{"formula": "Cs2As2OF10", "sg": "P21/m", "xc": "r²SCAN", "Cs 5p PDOS per atom integrated over occupied states": 6.0, "centre of gravity of the occupied Cs 5p states with respect to the top of the valence band [eV]": -4.45, "As 4s PDOS per atom integrated over occupied states": 0.6, "centre of gravity of the occupied As 4s states with respect to the top of the valence band [eV]": -9.27, "As 4p PDOS per atom integrated over occupied states": 1.0, "centre of gravity of the occupied As 4p states with respect to the top of the valence band [eV]": -5.35}
{"formula": "monoclinic Ho(CH3ON)2(HCO2)3", "sg": "#5", "xc": "r²SCAN", "conduction-band effective mass [m₀]": 8.10}
{"formula": "tetragonal La2Ni3PdAs4", "sg": "#115", "xc": "r²SCAN", "K_0 [GPa]": 122}
{"formula": "monoclinic Cu5PuBr12", "sg": "#12", "xc": "r2SCAN+U+rVV10", "Cu 3d PDOS per atom integrated over occupied states": 9.6, "centre of gravity of the occupied Cu 3d states with respect to the Fermi energy [eV]": -3.24, "Pu 6d PDOS per atom integrated over occupied states": 2.2, "Pu 5f PDOS per atom integrated over occupied states": 5.1, "centre of gravity of the occupied Pu 5f states with respect to the Fermi energy [eV]": -1.80, "Br 4p PDOS per atom integrated over occupied states": 5.3}
{"formula": "tetragonal Ti4Mn3Ga", "sg": "#123", "xc": "r²SCAN", "saturation magnetic polarisation J_s [T]": 0.16, "spin polarisation P(E_F) [%]": -51}
{"formula": "monoclinic C5H4AgF3N2O3S", "sg": "#15", "xc": "HSE06", "theoretical minimum direct band gap [eV]": 3.09, "theoretical band gap including spin-orbit coupling [eV]": 3.07}
{"formula": "rhombohedral MgFeO3", "sg": "#148", "xc": "r2SCAN+U", "magnetic moment per atom [μB/atom]": 0.00}
{"formula": "tetragonal SrBiSe2F", "sg": "#129", "xc": "r2SCAN+rVV10", "dE_g/dP [meV/GPa]": -35.3, "theoretical band gap volume deformation potential [eV]": 1.85, "theoretical hydrostatic deformation potential of the lowest direct gap (dE/d ln V) [eV]": 1.89, "B [GPa]": 52.5}
{"formula": "orthorhombic PdPtAuIn", "sg": "#47", "xc": "r²SCAN", "average Pd Bader charge [e]": -0.16, "average Pt Bader charge [e]": -0.53, "average Au Bader charge [e]": -0.31, "average In Bader charge [e]": 1.00}
{"formula": "trigonal AgAuTa2S4", "sg": "#164", "xc": "r²SCAN", "reflectivity for light of wavelength 450 nm [%]": 25, "reflectivity for light of wavelength 550 nm [%]": 42, "reflectivity for light of wavelength 633 nm [%]": 41, "reflectivity for light of wavelength 650 nm [%]": 40}
{"formula": "BaLa5Cr5TiO18", "sg": "P3", "xc": "r2SCAN+U shifted to the HSE06 gap", "threshold energy for direct absorption of 1 per micrometer [eV]": 4.09, "theoretical absorption onset energy minus bandgap [eV]": 0.45, "threshold energy for direct absorption of 10 per micrometer [eV]": 4.37, "α_direct at λ = 589 nm [per μm]": 0.00, "η_max of an ideal 0.5 μm thick solar cell (direct transitions only) [%]": 0.0}
{"formula": "monoclinic Na2CeSc2Se6", "sg": "#12", "xc": "r2SCAN+rVV10 shifted to the HSE06 gap", "refractive index in the long-wavelength limit": 2.53, "ε_∞": 6.43, "refractive index at 589 nm": 2.91, "long-wavelength birefringence": 0.311, "birefringence value (Δn) at λ = 589 nm": 0.573, "threshold energy for direct absorption of 1 per micrometer [eV]": 2.29}
{"formula": "monoclinic ZrTe5", "sg": "#8", "xc": "r2SCAN+rVV10", "hole effective mass along a [m₀]": 0.16, "hole mass along the b-axis [m₀]": 0.41, "effective hole mass along the ab-plane normal [m₀]": 6.9}
{"formula": "monoclinic CrMn2Fe6", "sg": "#12", "xc": "r²SCAN", "unscreened plasma frequency [eV]": 3.84, "RMS Fermi velocity [×10⁵ m/s]": 3.69, "electrical resistivity times electron MFP [×10⁻¹⁶ Ω m²]": 14.4, "smallest intraband plasma frequency [eV]": 3.38, "maximum Drude plasma frequency [eV]": 4.05, "product of resistivity and electron mean free path along the most favourable axis [×10⁻¹⁶ Ω m²]": 11.9}
{"formula": "Cs2BaPuO6", "sg": "Fm-3m", "xc": "r2SCAN shifted to the HSE06 gap", "α_direct at λ = 589 nm [per μm]": 0.00, "η_max of an ideal 0.5 μm thick solar cell (direct transitions only) [%]": 3.3}
{"formula": "hexagonal Co3Ru", "sg": "#187", "xc": "r²SCAN", "maximum local spin magnetic moment μ_spin within a sphere [Bohr magnetons]": 1.94}
{"formula": "orthorhombic Mg3Ir2Ga9", "sg": "#71", "xc": "r²SCAN", "interband ε_2 at 0.5 eV": 58, "interband ε_2 at 0.75 eV": 43, "interband ε_2 at 1 eV": 38, "interband ε_2 at 1.25 eV": 26, "interband ε_2 at 1.5 eV": 29, "interband ε_2 at 2 eV": 27}
{"formula": "orthorhombic C5H5Br2N3", "sg": "#60", "xc": "r2SCAN+rVV10", "E(VB) − E(VB−1) [eV]": 0.00}
{"formula": "tetragonal SrY2Ge2", "sg": "#127", "xc": "r²SCAN", "reflectivity for light of wavelength 450 nm [%]": 50, "reflectivity for light of wavelength 550 nm [%]": 44, "reflectivity for light of wavelength 633 nm [%]": 45, "reflectivity for light of wavelength 650 nm [%]": 45}
{"formula": "Li2MnGe3O8", "sg": "R-3m", "xc": "r2SCAN+U", "distance to the convex hull [meV atom⁻¹]": 38, "volumetric mass density [g/cc]": 4.74}
{"formula": "rhombohedral BaSrCa2In4", "sg": "#166", "xc": "r²SCAN", "Re ε_r at 633 nm wavelength": -9.3, "ε″(633 nm)": 12}
{"formula": "orthorhombic Cs2FeCrS4", "sg": "#70", "xc": "HSE06", "theoretical energy band gap [eV]": 1.91}
{"formula": "Ce4SnSe3", "sg": "I4/mmm", "xc": "r2SCAN+rVV10", "ΔE_f [eV atom⁻¹]": -1.81}
{"formula": "tetragonal Sr2MnPd4As3", "sg": "#115", "xc": "r²SCAN", "average Sr Bader charge [e]": 1.41, "average Mn Bader charge [e]": 0.75, "average Pd Bader charge [e]": -0.54, "average As Bader charge [e]": -0.47}
{"formula": "monoclinic KBiP4O12", "sg": "#4", "xc": "r2SCAN shifted to the HSE06 gap", "refractive index in the long-wavelength limit": 1.68, "ε_∞": 2.81, "refractive index at 589 nm": 1.69, "long-wavelength birefringence": 0.006, "birefringence value (Δn) at λ = 589 nm": 0.007, "Abbe number": 54}
{"formula": "cubic ordered RuGa0.5Al0.5", "sg": "#225", "xc": "r²SCAN", "average interband dielectric loss factor ε″ over the 800–2500 nm band": 6.9}
{"formula": "triclinic C6H12O2", "sg": "#2", "xc": "r2SCAN+rVV10", "average C Bader charge [e]": 0.34, "average H Bader charge [e]": 0.03, "average O Bader charge [e]": -1.20}
{"formula": "CsPO2N2H4", "sg": "P43212", "xc": "r²SCAN", "DOS effective mass m_d* of the conduction band [m₀]": 0.45, "N_c at room temperature [cm⁻³]": 7.6e+18, "energy separation to the next conduction band [eV]": 0.60, "effective mass of holes [m₀]": 3.3, "hole DOS mass m_dh [m₀]": 3.1, "valence-band effective DOS at room temperature [cm⁻³]": 1.4e+20}
{"formula": "Hf3GaC", "sg": "Cmcm", "xc": "r²SCAN", "interband ε_2 at 3 eV": 11, "interband ε_2 at 5 eV": 8.8}
{"formula": "hexagonal ScMgAu2Si2", "sg": "#187", "xc": "r²SCAN", "average Sc Bader charge [e]": 1.57, "average Mg Bader charge [e]": 1.64, "average Au Bader charge [e]": -1.53, "average Si Bader charge [e]": -0.08}
{"formula": "hexagonal Ca3PdSn3Ge2", "sg": "#189", "xc": "r²SCAN", "elastic modulus c11 [GPa]": 84.7, "elastic modulus c12 [GPa]": 63.5, "elastic modulus c13 [GPa]": 30.7, "elastic modulus c33 [GPa]": 121, "elastic modulus c44 [GPa]": 32.4}
{"formula": "V3C", "sg": "Pmmn", "xc": "r²SCAN", "average V Bader charge [e]": 0.63, "average C Bader charge [e]": -1.89}